First-principles data

OFR2 predicts that W2GaC in R3m has a density of states within about 0.2 eV of the Fermi level of 0.548 states/eV per atom and a mean Fermi velocity of 3.973 10⁵ m/s.
MS-PBEl gives Ba2ZnIn3 in Cm (on the lattice of Ba2MgIn3) a density of states within about 0.2 eV of the Fermi level of 0.495 states/eV per atom.
LDA+U+SOC gives trigonal SrScZn2Ga2 in P-3m1, #164 (with the lattice vectors of SrYZn2Ga2) a density of states within about 0.2 eV of the Fermi level of 0.442 states/eV per atom.
GFN1-xTB (tight binding) predicts that 1T-TiS2 in P-3m1, #164 (under uniaxial strain of +1% in the [11-20] direction) (remark: doubtful: it relaxed to a cell whose proportions differ from the given one's by over 8%) has a density of states within about 0.2 eV of the Fermi level of 1.705 states/eV per atom, a mean Fermi velocity of 0.490 10⁵ m/s, an energy relative to the unstrained cell of 0.673 meV/atom and a uniaxial stress, positive in tension of 0.941 GPa.
HSE predicts that rhombohedral Rh3In4 in R-3m, #166 has a density of states within about 0.2 eV of the Fermi level of 0.385 states/eV per atom.
MS2 gives tetragonal GeSe in I4/mmm, #139 (pressurized to 2 GPa) a density of states within about 0.2 eV of the Fermi level of 0.154 states/eV per atom and a mean Fermi velocity of 6.129 10⁵ m/s.
HISS gives MnIrCoSi in F-43m (at 12 GPa) a density of states within about 0.2 eV of the Fermi level of 0.161 states/eV per atom, a spin polarisation near the Fermi level of 75.53 % and a largest spin moment on one atom of 3.805 μB.
BEEF-vdW predicts that trigonal ordered TiS0.5Se0.5Te in P3m1, #156 has a density of states within about 0.2 eV of the Fermi level of 0.485 states/eV per atom.